DFT results

cubic Mg₄Co₈Al₃Si (space group Pm-3m) by PBEsol → polycrystalline longitudinal elastic wave velocity vl 7.025 km/s, aggregate shear-wave velocity VS 4.158 km/s, elastic Debye temperature θD 601.6 K
MnBr3 (space group R-3), spins alternating (10-10) planes by rev-vdW-DF2 → maximum local spin moment 3.610 μ_B, ΔE vs. FM start -76.14 meV per Mn atom
tetragonal Co₄Ni₃Ga (space group I4/mmm), -0.5% biaxial strain in the (001) plane by r²SCAN → magnetic moment per atom 1.09 μB/atom
orthorhombic NbWCoCu (space group Pmm2) by r²SCAN → crystallographic density Dx 12.12 g/cm^3, nearest-neighbor distance averaged over all atoms 2.617 Å, lattice parameter a 2.681 Å, length of lattice vector b 4.362 Å, unit-cell edge length c 4.679 Å, average Co-site bond length (12 nearest neighbors) 2.676 Å
orthorhombic BaNiPb₂ (space group Cmcm), -1% uniaxial strain along [100] by HSE06 → calculated E_gap 0.00 eV
trigonal InSnO₃ (space group P-31m) by HSE06 → calculated E_gap 2.20 eV
rhombohedral Ga₄Al₃NAs₆ (space group R3m) by r²SCAN → volume 21.0 Å3/atom
monoclinic Na₃TaF₈ (space group C2/c) by r²SCAN → min. F–1NN distance 1.992 Å, maximum distance from F to its first-shell neighbors 2.526 Å
tetragonal Mg₄TaAg₅ (space group P4/mmm) by r²SCAN → E_f -0.05 eV/atom
TaIrCo4 (space group F-43m) by HSE06 → magnetic moment per atom 1.32 μB/atom
monoclinic La₃AsS₃ (space group P2₁/m) by SOGGA → bulk elastic modulus 65 GPa
Hf2CrAg (space group P4/mmm) by WC → calculated E_gap 0.00 eV